Simulation summary

HSE gives Cu2InAlO4 (P2/m) (at 3 GPa) a calculated lowest direct bandgap of 2.750 eV.